Computed values

Task: estimate the r²SCAN+D3(BJ)-ATM result for Cu3Au5 (I4mm).
Answer: near-Fermi-level density of states (DOS, window half-width ≈ 0.2 eV) 0.259 states/eV per atom

Task: estimate the HSE06+D3(BJ) result for TaZrHfSe6 (R3).
Answer: near-Fermi-level density of states (DOS, window half-width ≈ 0.2 eV) 0.316 states/eV per atom

Q: What does DFT-r2SCAN give for Pt2Fe2V (C2/m) (uniaxial strain ε = +1% along [010]) (remark: doubtful)?
A: The near-Fermi-level density of states (DOS, window half-width ≈ 0.2 eV) is 0.669 states/eV per atom, the spin polarisation near the Fermi level is -22.70 % and the largest single-site spin moment (m_max) is 3.007 μB.

Q: What does MN12-SX give for Hf4CN (Cmmm)?
A: The near-Fermi-level density of states (DOS, window half-width ≈ 0.2 eV) is 0.332 states/eV per atom.

Q: What does DFT-PBEsol give for Sb2AlP2As (I4/mmm) (remark: doubtful)?
A: The near-Fermi-level density of states (DOS, window half-width ≈ 0.2 eV) is 0.208 states/eV per atom.

Task: estimate the DFT-PBEsol result for Cr6O (P-31m).
Answer: near-Fermi-level density of states (DOS, window half-width ≈ 0.2 eV) 1.060 states/eV per atom, arithmetic mean of the Voigt and Reuss shear moduli 59.84 GPa, Hill-averaged Young's modulus 167.3 GPa, elastic modulus C11 393.2 GPa, elastic modulus C12 210.5 GPa and elastic modulus C13 203.1 GPa

Task: estimate the rMGGAC result for Sn2IrMg (Cmcm).
Answer: near-Fermi-level density of states (DOS, window half-width ≈ 0.2 eV) 0.261 states/eV per atom

Q: What does AM05 give for SnAuSc (P-62m)?
A: The near-Fermi-level density of states (DOS, window half-width ≈ 0.2 eV) is 0.565 states/eV per atom.

Q: What does DFT-r2SCAN give for Cu2PtAg (P2/c) (+2% (001) biaxial strain, out-of-plane dimension fixed)?
A: The near-Fermi-level density of states (DOS, window half-width ≈ 0.2 eV) is 0.363 states/eV per atom and the average in-plane normal stress (+ tensile, − compressive) is 6.244 GPa.

Q: What does DFT-HSE06 give for GaNiPtRh (F-43m)?
A: The near-Fermi-level density of states (DOS, window half-width ≈ 0.2 eV) is 0.672 states/eV per atom, the spin polarisation near the Fermi level is -83.73 % and the largest single-site spin moment (m_max) is 1.115 μB.

Q: What does DFT-PBEsol give for Zr6O2N (P-31m)?
A: The near-Fermi-level density of states (DOS, window half-width ≈ 0.2 eV) is 0.549 states/eV per atom, the arithmetic mean of the Voigt and Reuss shear moduli is 87.99 GPa, the Hill-averaged Young's modulus is 225.3 GPa, the elastic modulus C11 is 321.9 GPa, the elastic modulus C12 is 87.20 GPa and the elastic modulus C13 is 99.46 GPa.

Q: What does rSCAN give for In6ScY (P4/mmm)?
A: The near-Fermi-level density of states (DOS, window half-width ≈ 0.2 eV) is 0.431 states/eV per atom.

Task: estimate the mBEEF result for SnCu2BaGe (I4mm) (+2.4% (001) biaxial strain, out-of-plane dimension fixed).
Answer: near-Fermi-level density of states (DOS, window half-width ≈ 0.2 eV) 0.404 states/eV per atom

Task: estimate the AM05+U result for PdBa2O2F2 (I4/mmm).
Answer: near-Fermi-level density of states (DOS, window half-width ≈ 0.2 eV) 0.548 states/eV per atom

Task: estimate the DFT-HSE06 result for Ti2Co2Pd2GaAl (P-4m2).
Answer: near-Fermi-level density of states (DOS, window half-width ≈ 0.2 eV) 0.196 states/eV per atom, spin polarisation near the Fermi level 62.81 % and largest single-site spin moment (m_max) 1.870 μB

Task: estimate the DFT-HSE06 result for AgCu2Ga (P4/mmm) (same cell size and shape as AuCu2Ag).
Answer: near-Fermi-level density of states (DOS, window half-width ≈ 0.2 eV) 0.238 states/eV per atom, mean Fermi velocity ⟨vF⟩ 12.97 10⁵ m/s, arithmetic mean of the Voigt and Reuss shear moduli 23.41 GPa, Hill-averaged Young's modulus 64.30 GPa, elastic modulus C11 116.1 GPa and elastic modulus C12 54.40 GPa

Q: What does MS-B86bl give for ZrTi2Se2Te4 (P3m1)?
A: The near-Fermi-level density of states (DOS, window half-width ≈ 0.2 eV) is 0.513 states/eV per atom.

Q: What does SCAN give for Pt4S (P-421c) (at 5 GPa)?
A: The near-Fermi-level density of states (DOS, window half-width ≈ 0.2 eV) is 0.460 states/eV per atom.

Task: estimate the DFT-r2SCAN result for Co7Ti3 (C2/m) (pressure: 10 GPa).
Answer: near-Fermi-level density of states (DOS, window half-width ≈ 0.2 eV) 0.837 states/eV per atom

Task: estimate the DFT-r2SCAN result for UCs2I6 (Fm-3m) (remark: doubtful).
Answer: near-Fermi-level density of states (DOS, window half-width ≈ 0.2 eV) 0.754 states/eV per atom and spin polarisation near the Fermi level 100 %

Q: What does DFT-r2SCAN give for Zn4FeMn (Immm) (strained +1.12% in shear between [100] and [001])?
A: The near-Fermi-level density of states (DOS, window half-width ≈ 0.2 eV) is 0.351 states/eV per atom, the spin polarisation near the Fermi level is -38.63 %, the largest single-site spin moment (m_max) is 3.818 μB, the E_strained − E_unstrained is 0.306 meV/atom and the τ is 0.634 GPa.

Q: What does EV93 give for Pd5Ni4 (Immm) (+2% uniaxial strain along [100])?
A: The near-Fermi-level density of states (DOS, window half-width ≈ 0.2 eV) is 1.446 states/eV per atom, the spin polarisation near the Fermi level is -79.33 % and the largest single-site spin moment (m_max) is 0.883 μB.

Q: What does DFT-HSE06 give for Co2MoTi3Si3 (Amm2) ((001) biaxial strain, ε = +1%)?
A: The near-Fermi-level density of states (DOS, window half-width ≈ 0.2 eV) is 0.372 states/eV per atom, the E_strained − E_unstrained is 3.044 meV/atom and the average in-plane normal stress (+ tensile, − compressive) is 3.578 GPa.

Q: What does SCAN give for Cd3SbBr3 (Pm-3m) ((111) biaxial strain, ε = -3.6%)?
A: The near-Fermi-level density of states (DOS, window half-width ≈ 0.2 eV) is 0.137 states/eV per atom, the E_strained − E_unstrained is 18.89 meV/atom and the average in-plane normal stress (+ tensile, − compressive) is -2.448 GPa.